Computed values

HSE06 hybrid DFT gives Ca2Zn2As2S in R-3m, no. 166 a calculated band gap E_g of 1.62 eV.

HSE06 hybrid DFT predicts that orthorhombic NdGaO3 (remark: 4f levels left out) has a calculated band gap E_g of 5.60 eV. Experiment gives it a band gap of 3.8 eV (single crystal).

HSE06 hybrid DFT gives Sr2Ca3V3O13 in P-1, no. 2 a calculated band gap E_g of 3.96 eV.

HSE06 hybrid DFT predicts that Ga2SbS2 in P3, no. 143 has a calculated band gap E_g of 1.50 eV.

HSE06 hybrid DFT predicts that RbNaTeO3 in P21/c, no. 14 has a calculated band gap E_g of 4.84 eV.

HSE06 hybrid DFT predicts that WSi7Se8S7F in P1, no. 1 has a calculated band gap E_g of 1.99 eV.

HSE06 hybrid DFT gives Sr3Zn2Sc2As2O5 in I4/mmm, no. 139 a calculated band gap E_g of 1.53 eV.

G0W0 with spin-orbit coupling predicts that AgMg3Pd(PO4)3 in C2/c has a calculated band gap E_g of 3.77 eV.

HSE06 hybrid DFT predicts that Mg3Nb2O8 in C2/m, no. 12 has a calculated band gap E_g of 5.93 eV.

HSE06 hybrid DFT gives double perovskite Ba2YBiO6 in Fm-3m a calculated band gap E_g of 4.05 eV.

G0W0 with spin-orbit coupling gives NaLiSrZnAs2 in P3m1 a calculated band gap E_g of 0.77 eV.

HSE06 with spin-orbit coupling predicts that NaInTe2 in R-3m, no. 166 has a calculated band gap E_g of 0.35 eV.